With r²SCAN+rVV10, we obtain for B$_{2}$Mn$_{6}$Si (space group Immm, orthorhombic) a DOS within ~0.4 eV of E$_{F}$ of 1.010 states/eV per atom.

With DFT-HSE06, we obtain for Na substituting for Sr in Sr2RuZnO6 (space group C2/m) (1 in 8) (remark: doubtful: the cells may be in different spin or electronic states, so their differences needn't come from the stated change) a DOS within ~0.4 eV of E$_{F}$ of 0.026 states/eV per atom and a degree of spin polarisation around E$_{F}$ of 88.74 %.

Calculations on a $\mathrm{Ge_{As}}$ center (site 2 of 3) in As$_{5}$In$_{6}$Sb (space group P-1, triclinic) (1 in 10) with r²SCAN+D3(BJ) yield a DOS within ~0.4 eV of E$_{F}$ of 0.460 states/eV per atom.

Calculations on V substituting for Cr in Mo2CrMn3 (space group R-3m) (1 in 4) with optPBE-vdW yield a DOS within ~0.4 eV of E$_{F}$ of 1.370 states/eV per atom.

With optB88-vdW, we obtain for a neutral $\mathrm{V_{Se}}$ center (next to 2 Hf and 1 Ta) in HfSe$_{6}$SnTa (space group Cm, monoclinic) (27-atom cell) a DOS within ~0.4 eV of E$_{F}$ of 0.245 states/eV per atom.

With DFT (LDA), we obtain for a neutral Zr-on-Ti antisite in ZrTi3N (space group Pm-3m) (40-atom cell) a DOS within ~0.4 eV of E$_{F}$ of 0.971 states/eV per atom.

With r²SCAN+D3(BJ)-ATM+SOC, we obtain for Ca3Sn (space group P63/m) a DOS within ~0.4 eV of E$_{F}$ of 0.385 states/eV per atom.

Calculations on a neutral $\mathrm{V_{Ti}}$ center (site 1 of 2) in C$_{5}$FTi$_{6}$ (space group C2/m, monoclinic) (36-atom cell) with r²SCAN+rVV10 yield a DOS within ~0.4 eV of E$_{F}$ of 0.251 states/eV per atom.

With AM05, we obtain for A15 Mo$_{3}$Si (space group Pm-3n, cubic) a DOS within ~0.4 eV of E$_{F}$ of 0.493 states/eV per atom.

Calculations on Ag$_{3}$AuPd$_{4}$Zn$_{2}$ (space group Amm2, orthorhombic) with DFT-PBEsol yield a DOS within ~0.4 eV of E$_{F}$ of 0.271 states/eV per atom, an isotropic shear modulus μ (Hill approximation) of 49.34 GPa, an isotropic Young's modulus in the Voigt–Reuss–Hill (VRH) scheme of 133.8 GPa, a highest phonon frequency at q = 0 for the cell used in the calculation of 228.4 cm-1, a ΔE$_{mix}$ vs. I4/mmm Pd$_{2}$Au$_{2}$Zn and I4/mmm Pd$_{2}$Ag$_{2}$Zn of -10.29 meV per atom and a polycrystalline Poisson's ratio ν (Hill average) of 0.356.

Calculations on Ba$_{2}$MnO$_{6}$Re (space group I4/mmm, tetragonal) with DFT-PBEsol yield a DOS within ~0.4 eV of E$_{F}$ of 0.423 states/eV per atom, a degree of spin polarisation around E$_{F}$ of -13.37 % and a maximum local spin moment of 3.631 μ_B.

With DFT-HSE06, we obtain for a $\mathrm{Ga_{Ti}}$ center in Se$_{4}$Ti$_{3}$ (space group P6$_{3}$/m, hexagonal) (5.56% Ga) a DOS within ~0.4 eV of E$_{F}$ of 0.362 states/eV per atom.

With DFT-PBEsol, we obtain for FePt4Ni3 (space group I4/mmm) a DOS within ~0.4 eV of E$_{F}$ of 1.173 states/eV per atom, a degree of spin polarisation around E$_{F}$ of -31.04 % and a maximum local spin moment of 3.111 μ_B.

With HISS, we obtain for GeNi$_{3}$Pd$_{2}$Si$_{3}$ (space group Amm2, orthorhombic) a DOS within ~0.4 eV of E$_{F}$ of 0.238 states/eV per atom.

Calculations on NbRu$_{6}$Ta$_{2}$Ti$_{3}$ (space group P4mm, tetragonal) with vdW-DF-cx yield a DOS within ~0.4 eV of E$_{F}$ of 1.079 states/eV per atom.

Calculations on a $\mathrm{Fe_{Mo}}$ center in A15 Mo$_{3}$Pt (space group Pm-3n, cubic) (1 in 24) with DFT-HSE06 yield a DOS within ~0.4 eV of E$_{F}$ of 0.742 states/eV per atom, a degree of spin polarisation around E$_{F}$ of -2.27 %, a total spin magnetic moment of the cell of 1.818 μ_B and a maximum local spin moment of 3.382 μ_B.

Calculations on a $\mathrm{Cu_{Ru}}$ center (site 1 of 4) in Al$_{8}$CoRu$_{7}$ (space group Cmmm, orthorhombic) (1 in 14) with DFT-HSE06 yield a DOS within ~0.4 eV of E$_{F}$ of 0.401 states/eV per atom.

Calculations on ScSe$_{7}$Y$_{4}$ (space group Cm, monoclinic) with MS-PBEl yield a DOS within ~0.4 eV of E$_{F}$ of 0.205 states/eV per atom.

Calculations on a neutral $\mathrm{V_{Sr}}$ center in CaIrLaSr$_{2}$ (space group P4/mmm, tetragonal) (30-atom cell) with DFT-r2SCAN yield a DOS within ~0.4 eV of E$_{F}$ of 0.852 states/eV per atom.

Calculations on AlCa$_{4}$Sn$_{3}$ (space group C2/c, monoclinic) with DFT-r2SCAN yield a DOS within ~0.4 eV of E$_{F}$ of 0.237 states/eV per atom.

With DFT-r2SCAN, we obtain for a neutral V vacancy (site 2 of 2) in V5MnSi2 (space group P-4m2) (32-atom cell) (remark: doubtful: the average over energy may be far from the value at the Fermi level itself, and can even change the other way) a DOS within ~0.4 eV of E$_{F}$ of 0.746 states/eV per atom.

With DFT-HSE06, we obtain for a neutral $\mathrm{V_{Sr}}$ center (site 1 of 2) in Al$_{3}$LaO$_{12}$Sr$_{3}$Ta (space group Amm2, orthorhombic) (40-atom cell) a DOS within ~0.4 eV of E$_{F}$ of 0.385 states/eV per atom.

Calculations on a neutral $\mathrm{V_{Ge}}$ center (site 2 of 7) in Ge$_{7}$Si$_{2}$Sn$_{3}$ (space group P3m1, trigonal) (36-atom cell) with DFT-HSE06 yield a DOS within ~0.4 eV of E$_{F}$ of 0.182 states/eV per atom.

Calculations on GeRh$_{4}$TiZn$_{2}$ (space group P4/mmm, tetragonal) with DFT-PBEsol yield a DOS within ~0.4 eV of E$_{F}$ of 0.341 states/eV per atom.